Simulation summary

1. W2PtSi3 (Cm): r2SCAN meta-GGA density of states within about 0.2 eV of the Fermi energy 0.429 states/eV per atom
2. Sn4C3Ge (P3m1, trigonal): r²SCAN+rVV10 density of states within about 0.2 eV of the Fermi energy 0.215 states/eV per atom
3. AgBiO2 (R-3m, rhombohedral), keeping the NaBiO2 lattice: DFT (PBE) density of states within about 0.2 eV of the Fermi energy 0.054 states/eV per atom
4. Au5Bi (R32): r²SCAN+D3(BJ) (remark: doubtful) density of states within about 0.2 eV of the Fermi energy 0.231 states/eV per atom
5. In2TeS (R-3m, rhombohedral), at 0.5 gigapascals: revTPSS density of states within about 0.2 eV of the Fermi energy 0.467 states/eV per atom, Fermi velocity averaged over the Fermi surface 7.429 10⁵ m/s
6. WMoS6 (Amm2, orthorhombic): r²SCAN+rVV10 (remark: doubtful) density of states within about 0.2 eV of the Fermi energy 0.332 states/eV per atom
7. Hf2ZrSe4Te2 (P3m1), +2% biaxial strain in the (0001) plane, other dimensions held: r2SCAN meta-GGA density of states within about 0.2 eV of the Fermi energy 0.188 states/eV per atom
8. MnCoNi6 (Pmm2, orthorhombic), +2% [010] uniaxial strain: r2SCAN meta-GGA density of states within about 0.2 eV of the Fermi energy 0.886 states/eV per atom, spin polarisation near the Fermi level -70.82 %, maximum atom-resolved spin moment 3.558 μ_B
9. TiTaMo6 (P4/mmm, tetragonal), +2% [100] uniaxial strain: SCAN density of states within about 0.2 eV of the Fermi energy 0.549 states/eV per atom
10. ScTiAl2O6 (P-3m1): rSCAN density of states within about 0.2 eV of the Fermi energy 0.161 states/eV per atom, spin polarisation near the Fermi level 100 %, maximum atom-resolved spin moment 0.869 μ_B
11. NiAs-type chromium monotelluride: DFT-LDA density of states within about 0.2 eV of the Fermi energy 0.770 states/eV per atom, Fermi velocity averaged over the Fermi surface 3.401 10⁵ m/s, spin polarisation near the Fermi level 35.56 %, maximum atom-resolved spin moment 2.919 μ_B; vs measured: ordered moment 2.45 μB (NiAs type, for Cr)
12. Mo2Fe2N (P4/mmm): DFT (PBEsol) density of states within about 0.2 eV of the Fermi energy 0.941 states/eV per atom, spin polarisation near the Fermi level 27.69 %, maximum atom-resolved spin moment 0.480 μ_B
13. La2CoO4 (I4/mmm, tetragonal): LAK density of states within about 0.2 eV of the Fermi energy 0.107 states/eV per atom, spin polarisation near the Fermi level -22.65 %, maximum atom-resolved spin moment 2.361 μ_B; vs measured: La2CoO4 (Cmce): ordered moment 2.9 μB (for Co)
14. VTaC2 (P4/mmm, tetragonal): r2SCAN meta-GGA density of states within about 0.2 eV of the Fermi energy 0.486 states/eV per atom, Fermi velocity averaged over the Fermi surface 5.387 10⁵ m/s, VRH shear modulus G 229.4 GPa, modulus of elasticity (Hill average) 556.4 GPa, elastic constant C11 628.9 GPa, elastic constant C12 216.8 GPa
15. VSnTe4 (P3m1, trigonal): r²SCAN+rVV10 density of states within about 0.2 eV of the Fermi energy 0.634 states/eV per atom, spin polarisation near the Fermi level 54.39 %, maximum atom-resolved spin moment 1.938 μ_B
16. MnCoAs4 (P2/m), +2% biaxial strain in the (001) plane, other dimensions held: DFT (PBEsol) density of states within about 0.2 eV of the Fermi energy 0.478 states/eV per atom, spin polarisation near the Fermi level -63.51 %, maximum atom-resolved spin moment 0.706 μ_B, energy relative to the unstrained structure 13.33 meV per atom, half-trace of the in-plane stress tensor (compression negative) 6.719 GPa
17. MoSeTe, free-standing 2D crystal: DFT-LDA (remark: doubtful) density of states within about 0.2 eV of the Fermi energy 0.214 states/eV per atom
18. body-centered cubic nickel: optB86b-vdW density of states within about 0.2 eV of the Fermi energy 1.638 states/eV per atom, Fermi velocity averaged over the Fermi surface 2.708 10⁵ m/s, spin polarisation near the Fermi level -61.97 %, maximum atom-resolved spin moment 0.552 μ_B; vs measured: Ni (fcc, Fm-3m): ordered moment 0.6 μB (for Ni, 0 K, neutron diffraction)
19. GeBiAsTe4 (I-4m2, tetragonal), keeping the GeBiSbTe4 lattice: revTPSS (remark: doubtful) density of states within about 0.2 eV of the Fermi energy 0.324 states/eV per atom
20. Hf4Nb (P-3m1, trigonal), at 1 gigapascals: DFT-LDA density of states within about 0.2 eV of the Fermi energy 0.916 states/eV per atom
21. CSi2 (P3m1): r2SCAN meta-GGA density of states within about 0.2 eV of the Fermi energy 0.173 states/eV per atom
22. NaPdSi2 (Cmcm, orthorhombic): DFT (PBE) density of states within about 0.2 eV of the Fermi energy 0.461 states/eV per atom
23. L12 NaPb3: DFT (PBEsol) density of states within about 0.2 eV of the Fermi energy 0.505 states/eV per atom, VRH shear modulus G 13.35 GPa, modulus of elasticity (Hill average) 35.91 GPa, elastic constant C11 50.68 GPa, elastic constant C12 32.72 GPa, elastic constant C44 17.40 GPa
24. HfMoS4 (P-6m2, hexagonal), biaxially strained by -1.5% in the (0001) plane: PBE+D3(BJ) (remark: doubtful) density of states within about 0.2 eV of the Fermi energy 0.126 states/eV per atom